Calculated properties

yttrium nickel silicide (YNi2Si) (space group #194) / r2SCAN / bare Drude plasma energy: 5.42 eV / smallest eigenvalue of the unscreened plasma frequency tensor: 4.12 eV / lowest bulk plasmon energy: 15.11 eV / plasmonic figure of merit −ε′/ε″ at 633 nm: 0.20 / solar absorptivity of the opaque material: 40 % / light transmittance τv of a 10 nm layer: 36 %
yttrium iridium germanide (Y2Ir2Ge) (space group #15) / r2SCAN / bare Drude plasma energy: 2.75 eV / smallest eigenvalue of the unscreened plasma frequency tensor: 2.29 eV / lowest bulk plasmon energy: 14.44 eV / solar absorptivity of the opaque material: 48 % / light transmittance τv of a 10 nm layer: 32 % / width of the photon-energy range with hyperbolic dispersion: 0.00 eV
La6As3SeS2 (space group #12) / r²SCAN+rVV10 / bare Drude plasma energy: 4.01 eV / smallest eigenvalue of the unscreened plasma frequency tensor: 3.88 eV / lowest bulk plasmon energy: 1.49 eV / above-plasmon transparency window width: 0.46 eV / solar absorptivity of the opaque material: 57 % / light transmittance τv of a 10 nm layer: 66 %
intermetallic Fe2RhPt (space group #123) / r2SCAN / bare Drude plasma energy: 4.28 eV / smallest eigenvalue of the unscreened plasma frequency tensor: 3.27 eV / lowest bulk plasmon energy: 22.87 eV / solar absorptivity of the opaque material: 35 % / light transmittance τv of a 10 nm layer: 9 % / width of the photon-energy range with hyperbolic dispersion: 0.02 eV
intermetallic BaZn2SnBi (space group #129) / r²SCAN+rVV10 / bare Drude plasma energy: 4.54 eV / smallest eigenvalue of the unscreened plasma frequency tensor: 1.34 eV / lowest bulk plasmon energy: 11.35 eV / solar absorptivity of the opaque material: 43 % / light transmittance τv of a 10 nm layer: 17 % / width of the photon-energy range with hyperbolic dispersion: 0.26 eV
Ca2CuGeSi2 (space group #69) / r2SCAN / bare Drude plasma energy: 2.09 eV / smallest eigenvalue of the unscreened plasma frequency tensor: 1.63 eV / lowest bulk plasmon energy: 14.13 eV / solar absorptivity of the opaque material: 58 % / light transmittance τv of a 10 nm layer: 25 % / width of the photon-energy range with hyperbolic dispersion: 0.00 eV
CaMg2In (space group F-43m) / r2SCAN / bare Drude plasma energy: 5.45 eV / lowest bulk plasmon energy: 11.07 eV / interband absorption onset energy: 0.69 eV / plasmonic figure of merit −ε′/ε″ at 633 nm: 0.42 / solar absorptivity of the opaque material: 33 % / light transmittance τv of a 10 nm layer: 16 %
Sc2Mg3Pd4 (space group P-3m1) / r2SCAN / bare Drude plasma energy: 5.07 eV / smallest eigenvalue of the unscreened plasma frequency tensor: 5.01 eV / lowest bulk plasmon energy: 11.42 eV / plasmonic figure of merit −ε′/ε″ at 633 nm: 0.56 / solar absorptivity of the opaque material: 35 % / light transmittance τv of a 10 nm layer: 43 %
scandium nickel selenide (Sc2NiSe) (space group #63) / r2SCAN / bare Drude plasma energy: 2.85 eV / smallest eigenvalue of the unscreened plasma frequency tensor: 1.41 eV / lowest bulk plasmon energy: 16.06 eV / solar absorptivity of the opaque material: 54 % / light transmittance τv of a 10 nm layer: 38 % / width of the photon-energy range with hyperbolic dispersion: 0.00 eV
intermetallic ScNb3Ru4 (space group #47) / r2SCAN / bare Drude plasma energy: 4.46 eV / smallest eigenvalue of the unscreened plasma frequency tensor: 3.35 eV / lowest bulk plasmon energy: 10.41 eV / solar absorptivity of the opaque material: 41 % / light transmittance τv of a 10 nm layer: 13 % / width of the photon-energy range with hyperbolic dispersion: 0.00 eV
titanium cobalt germanide (Ti2Co3Ge) (space group #194) / r2SCAN / bare Drude plasma energy: 2.92 eV / smallest eigenvalue of the unscreened plasma frequency tensor: 2.55 eV / lowest bulk plasmon energy: 20.32 eV / solar absorptivity of the opaque material: 38 % / light transmittance τv of a 10 nm layer: 16 % / width of the photon-energy range with hyperbolic dispersion: 0.00 eV
intermetallic Sc2Al3 (space group #43) / r2SCAN / bare Drude plasma energy: 3.18 eV / smallest eigenvalue of the unscreened plasma frequency tensor: 2.64 eV / lowest bulk plasmon energy: 14.58 eV / plasmonic figure of merit −ε′/ε″ at 633 nm: 0.34 / solar absorptivity of the opaque material: 41 % / light transmittance τv of a 10 nm layer: 30 %